At the r2SCAN+rVV10 level, monoclinic La5Bi2Sb2 (lanthanum bismuth antimonide) (C2/m) shows an average volume per atom of 38.1 Å³ per atom. At the r2SCAN+rVV10 level, the trigonal BiAlTeO6 (0001) surface (P-31c) shows a VBM depth below vacuum of 5.41 eV. At the the study of a defect (r2SCAN, against HSE06's band edges, with one trapped carrier's self-interaction removed) level, Mg_Sc in wolframite-type scandium tantalate (P2/c) shows a dopant formation energy at mid-gap of -0.27 eV. At the r2SCAN level, monoclinic PdPtGe2 (palladium platinum germanide) (P2_1/m) shows a shear modulus μ of 60 GPa and a tensile modulus of 158 GPa. At the r2SCAN level, monoclinic WO(SO4)2 (P2_1/c) shows a computed bandgap of 4.22 eV. According to r2SCAN, the (100) surface of NiCdIn4 (I4/mcm) (no spin) has an E_surf of 0.63 J/m^2. At the r2SCAN level, the (01-12) surface of Mn2Co3Al (P-3m1) shows an E_surf of 2.33 J/m^2. At the r2SCAN level, tetragonal Th-Zn compound ThZn12 (I4/mmm) shows an enthalpy of formation of -0.19 eV/atom. At the r2SCAN+rVV10 level, pyrochlore Ca2Ir2O7 shows a bulk modulus of 180 GPa. Experimentally, GeTe (R3m) has a formation enthalpy of -7.8 kcal/mol (298 K). At the r2SCANh level, alpha-germanium telluride (R3m) shows an enthalpy of formation of -0.02 eV/atom. According to LDA, monoclinic Zr15MnSi16 (zirconium manganese silicide) (C2) has a ρ of 5.82 g/cm^3, a ΔE vs. competing phases of 65 meV/atom and a N(E_F) of 0.30 per eV per atom. At the r2SCAN level, orthorhombic Gd4C2I5 (Immm) shows an average volume per atom of 31.3 Å³ per atom. At the RPA, on RPBE's structures level, the (110) surface of cubic Ni2ZnSi (nickel zinc silicide) (Fm-3m) (sites: 2) shows a RPA adsorption energy of H of -0.37 eV. According to r2SCAN+rVV10, monoclinic TeSe2 (C2) has a net magnetic moment μ of 0.00 μB per atom. According to r2SCAN, tetragonal NaLu(SO4)2 (I-4) has a static dielectric constant for point-charge screening of 10.8. At the r2SCAN level, the hexagonal Al3BC3 (11-21) surface (P6_3cm) shows an E_surf of 1.95 J/m^2.